InTaO4 (No. 30) by r2SCAN => occupation n_5s per In atom 0.5, occupied In 5s band centre relative to the VBM -4.85 eV, occupation n_5p per In atom 0.7, occupied In 5p band centre relative to the VBM -3.27 eV, occupation n_5d per Ta atom 2.3, occupied Ta 5d band centre relative to the VBM -3.54 eV
ZrTi2NiPd3As4 (No. 6) by r2SCAN => occupation n_4d per Pd atom 9.2, occupied Pd 4d band center relative to the Fermi level -3.84 eV, occupation n_4s per As atom 1.6, occupied As 4s band center relative to the Fermi level -12.13 eV, occupation n_4p per As atom 3.8, occupied As 4p band center relative to the Fermi level -4.22 eV
Pt2CuGe (No. 69) by r2SCAN => occupation n_4p per Ge atom 2.8, occupied Ge 4p band center relative to the Fermi level -5.49 eV
C12H14Cl2N4Pd2 (No. 14) by r2SCAN+rVV10 => occupation n_1s per H atom 0.6, occupied H 1s band centre relative to the VBM -6.46 eV, occupation n_3p per Cl atom 5.6, occupied Cl 3p band centre relative to the VBM -1.93 eV
NaScCr2O8·2H2O (No. 15) by r2SCAN => occupation n_1s per H atom 0.3, occupied H 1s band centre relative to the VBM -6.89 eV
CsCeSnS4 (No. 11) by r2SCAN+rVV10 => occupation n_5p per Cs atom 6.0, occupied Cs 5p band centre relative to the VBM -8.76 eV, occupation n_5d per Ce atom 1.6, occupation n_4f per Ce atom 1.2, occupied Ce 4f band centre relative to the VBM -0.26 eV, occupation n_5s per Sn atom 1.1
La2Cu3AuGe4 (No. 115) by r2SCAN => occupation n_5d per Au atom 9.5, occupied Au 5d band center relative to the Fermi level -5.29 eV, occupation n_4s per Ge atom 1.5, occupied Ge 4s band center relative to the Fermi level -8.67 eV, occupation n_4p per Ge atom 3.0, occupied Ge 4p band center relative to the Fermi level -3.08 eV
C12H11N3O3 (No. 2) by r2SCAN+rVV10 => occupation n_2p per C atom 2.6, occupied C 2p band centre relative to the VBM -5.12 eV, occupation n_1s per H atom 0.6, occupied H 1s band centre relative to the VBM -5.42 eV, occupation n_2p per O atom 4.4, occupied O 2p band centre relative to the VBM -3.81 eV
Cs3Sr2UO6 (No. 12) by r2SCAN+U => occupation n_5p per Cs atom 5.9, occupied Cs 5p band centre relative to the VBM -9.31 eV, occupation n_6d per U atom 1.7, occupied U 6d band centre relative to the VBM -3.39 eV, occupation n_5f per U atom 2.6, occupied U 5f band centre relative to the VBM -1.40 eV
HfMoMn4 (No. 216) by r2SCAN => occupation n_5d per Hf atom 3.2, occupied Hf 5d band center relative to the Fermi level -2.10 eV, occupation n_4d per Mo atom 5.5, occupied Mo 4d band center relative to the Fermi level -1.69 eV, occupation n_3d per Mn atom 5.7, occupied Mn 3d band center relative to the Fermi level -2.90 eV
Ni2MnPtO8 (No. 10) by r2SCAN+U => occupation n_3d per Ni atom 8.0, occupied Ni 3d band center relative to the Fermi level -3.84 eV, occupation n_3d per Mn atom 4.8, occupied Mn 3d band center relative to the Fermi level -4.46 eV, occupation n_5d per Pt atom 7.2, occupied Pt 5d band center relative to the Fermi level -5.02 eV
YIr3Ge2 (No. 191) by r2SCAN => occupation n_4d per Y atom 1.9, occupied Y 4d band center relative to the Fermi level -2.97 eV, occupation n_5d per Ir atom 8.1, occupied Ir 5d band center relative to the Fermi level -3.21 eV, occupation n_4s per Ge atom 1.3, occupied Ge 4s band center relative to the Fermi level -10.27 eV